{"formula": "monoclinic hafnium dioxide", "sg": "P21/c, No. 14", "case": "tungsten–sulfur complex (W(Hf)–S(O)), defect charge +2, O site with CN = 3, host d(O–Hf) = 2.04–2.14 Å", "xc": "r2SCAN meta-GGA", "mean QTAIM charge q(O) of 2 atoms 2.1 Å from the centre of the defect [e]": -1.26, "q_Bader(O) for one atom 2.2 Å from the defect center (lower of 2 distinct values at this distance) [e]": -1.27, "Bader charge of one O atom 2.2 Å from the defect center (higher value of the 2 types at that distance) [e]": -1.15, "QTAIM charge of a single O atom 2.8 Å away from the defect centre [e]": -1.24, "mean QTAIM charge q(Hf) of 2 atoms 3.0 Å from the centre of the defect [e]": 2.62, "QTAIM charge of a single O atom 3.0 Å away from the defect centre [e]": -1.25}
{"formula": "bare β-Ga2O3 (010) surface", "case": "surface O atom (bonded to Ga, and to Hf of the adsorbate; 0.8 Å above the adsorbate-free surface's top heavy atom) beside the adsorbed product of the step Hf(NMe2)4 → Hf(NMe2)3* + NMe2*, at a coverage of 0.73/nm²", "xc": "r2SCAN on r2SCAN+rVV10 geometries", "remark": "the surface is metastable, as it has a lower form; the product may have lower forms", "Bader effective charge of oxygen in the ground state [e]": -1.25, "QTAIM charge of O in the presence of the core hole, including the hole's charge [e]": -0.74}
{"formula": "clean m-ZrO2(-111)", "case": "surface O atom (bonded to 2 Zr, and to B of the adsorbate; level with the adsorbate-free surface's top heavy atom) beside intact adsorbed BF3, at a coverage of 0.75/nm²", "xc": "r2SCAN on r2SCAN+rVV10 geometries", "Bader effective charge of oxygen in the ground state [e]": -1.46, "QTAIM charge of O in the presence of the core hole, including the hole's charge [e]": -0.86}
{"formula": "sapphire (aluminium oxide)", "case": "vacancy–yttrium complex (V(Al)–Y(Al)), q = -3", "xc": "r2SCAN meta-GGA", "QTAIM charge of a single O atom 4.1 Å away from the defect centre [e]": -1.64, "QTAIM charge of a single O atom 4.3 Å away from the defect centre [e]": -1.65, "QTAIM charge of a single O atom 4.5 Å away from the defect centre [e]": -1.64, "QTAIM charge of a single O atom 4.6 Å away from the defect centre [e]": -1.63, "QTAIM charge of a single Al atom 5.0 Å away from the defect centre [e]": 2.51}
{"formula": "α-cristobalite SiO2(101) with 4.9 single silanols per nm²", "case": "surface O atom (bonded to Si, and to Ru of the adsorbate; 0.4 Å below the adsorbate-free surface's top heavy atom) beside the adsorbed product of the step O-Ru(C5H5)* + HCOOH → O-Ru(O2CH)* + CpH (earlier: RuCp2 binds at O-H and loses Cp as CpH), coverage 0.61 per nm²", "xc": "r2SCAN on r2SCAN+rVV10 geometries", "remark": "the product may have lower forms", "Bader effective charge of oxygen in the ground state [e]": -1.35, "QTAIM charge of O in the presence of the core hole, including the hole's charge [e]": -0.81}